Computed values

Cs<sub>2</sub>CaCl<sub>2</sub>I<sub>2</sub> (I4/mmm) | AM05 | conduction-band effective mass 0.49 m_0
SnGe3Se4S4 (P1) | r2SCAN+D3(BJ) | conduction-band effective mass 0.64 m_0